Computed values

[r2SCAN with independent particles and HSE06's gap, where absorption reaches 1 per μm] zinc beryllium sulfide (ZnBeS2) [I-42d], gap: HSE06, wavelength: 589, thickness: 500: photon energy at which absorption reaches 1 per μm = 4.78 eV
[r2SCAN with independent particles and HSE06's gap, where absorption reaches 1 per μm] Lu2TaO4(AsO4) [I-4], gap: HSE06, wavelength: 589, thickness: 500 (remark: by direct transitions alone, 0.14 eV above the indirect gap): photon energy at which absorption reaches 1 per μm = 6.22 eV
[r2SCAN with independent particles and HSE06's gap, where absorption reaches 1 per μm] ScGa3N4 [Pm-3m], gap: HSE06, wavelength: 589, thickness: 500: photon energy at which absorption reaches 1 per μm = 2.55 eV
[r2SCAN with independent particles and HSE06's gap, where absorption reaches 1 per μm] KLiP2O6 [C2], gap: HSE06, wavelength: 589, thickness: 500 (remark: by direct transitions alone, 0.63 eV above the indirect gap): photon energy at which absorption reaches 1 per μm = 8.09 eV
[r2SCAN+rVV10 with independent particles and HSE06's gap, where absorption reaches 1 per μm] Bi2CuO2I3 [P4/nmm], gap: HSE06, wavelength: 589, thickness: 500: photon energy at which absorption reaches 1 per μm = 2.36 eV
[r2SCAN with independent particles and HSE06's gap, where absorption reaches 1 per μm] Sc4(SO3)(SO4)5 [P1], gap: HSE06, wavelength: 589, thickness: 500: photon energy at which absorption reaches 1 per μm = 5.34 eV
[r2SCAN+rVV10 with independent particles and HSE06's gap, where absorption reaches 1 per μm] BaSrP2Se6 [P21], gap: HSE06, wavelength: 589, thickness: 500: photon energy at which absorption reaches 1 per μm = 3.34 eV
[r2SCAN with independent particles and HSE06's gap, where absorption reaches 1 per μm] lithium strontium antimonide (LiSrSb) [P63/mmc], gap: HSE06, wavelength: 589, thickness: 500 (remark: by direct transitions alone, 0.46 eV above the indirect gap): photon energy at which absorption reaches 1 per μm = 1.84 eV
[r2SCAN with independent particles and HSE06's gap, where absorption reaches 1 per μm] rubidium zinc arsenide (RbZn4As3) [P4/mmm], gap: HSE06, wavelength: 589, thickness: 500: photon energy at which absorption reaches 1 per μm = 1.73 eV
[r2SCAN+rVV10 with independent particles and HSE06's gap, where absorption reaches 1 per μm] silver cobalt sulfide (AgCoS2) [R-3m], gap: HSE06, wavelength: 2000, thickness: 500 (remark: by direct transitions alone, 1.23 eV above the indirect gap): photon energy at which absorption reaches 1 per μm = 2.47 eV
[r2SCAN+rVV10 with independent particles and HSE06's gap, where absorption reaches 1 per μm] vacancy-ordered double perovskite rubidium hexabromoplatinate [Fm-3m], gap: HSE06, wavelength: 589, thickness: 500 (remark: 0.65 eV above the gap): photon energy at which absorption reaches 1 per μm = 2.73 eV
[r2SCAN with independent particles and HSE06's gap, where absorption reaches 1 per μm] cesium magnesium iridium fluoride (CsMgIrF6) [Imma], gap: HSE06, wavelength: 589, thickness: 500 (remark: by direct transitions alone, 0.24 eV above the indirect gap): photon energy at which absorption reaches 1 per μm = 4.01 eV